DFT results

| formula | symmetry | functional | remark | magnetization M [Bohr magnetons per atom] |
|---|---|---|---|---|
| NaOH·3H2O | Cmc2_1, No. 36 | r2SCAN+rVV10 | - | 0.00 |
| CoS4Ti2 | C2/m, No. 12 | r2SCAN meta-GGA | - | 0.00 |
| CoCsI4 | P-1, No. 2 | r2SCAN+U+rVV10 | - | 0.00 |
| H4MgSr | Cmc2_1, No. 36 | DFT (PBE) | - | 0.00 |
| Br6Cs3La | R3, No. 146 | r2SCAN0 | - | 0.00 |
| K3P | P6_3/mmc, No. 194 | HSE06 hybrid DFT | - | 0.00 |
| Al2Er3Ni2Si2 | Amm2, No. 38 | r2SCAN meta-GGA | 4f moments left out | 0.00 |
| Ba4Fe2I5S4 | I4/m, No. 87 | r2SCAN+rVV10 | - | 0.00 |
| Sr2CuH6 | P-3m1 | r2SCAN meta-GGA | - | 0.00 |
| FeLiMn2O4 | Pmn2_1, No. 31 | r2SCAN+U | - | 0.62 |
| N2ScZr | P4/mmm, No. 123 | r2SCAN meta-GGA | - | 0.00 |
| Cu2O4Y | C2/c, No. 15 | r2SCAN meta-GGA | - | 0.00 |
| AsCsSn | P6_3mc, No. 186 | optB86b-vdW | - | 0.00 |
| AsCr2RbSe2 | P-6m2, No. 187 | r2SCAN+rVV10 | - | 0.00 |
| Mn3O6Sc | P1, No. 1 | r2SCAN+U+rVV10 | - | 0.00 |
| FLi7N2 | R3m, No. 160 | r2SCAN meta-GGA | - | 0.00 |
| LiLuSe2 | R-3m, No. 166 | r2SCAN+rVV10 | - | 0.00 |
| cerussite (CO3Pb) | Pnma, No. 62 | r2SCAN meta-GGA | - | 0.00 |
| ordered K2.5Na0.5P | Pmmn, No. 59 | r2SCAN+rVV10 | - | 0.00 |
| ORb2 | R-3m, No. 166 | rev-vdW-DF2 | - | 0.00 |
| NH4PI4 | P-1 | r2SCAN+D4 | - | 0.00 |
| Na4LiF5 | Imm2 | r2SCAN meta-GGA | - | 0.00 |
| F7Fe2Li | C2/c, No. 15 | PBE+U | - | 0.00 |
| KClO4 | Pnma | r2SCAN meta-GGA | - | 0.00 |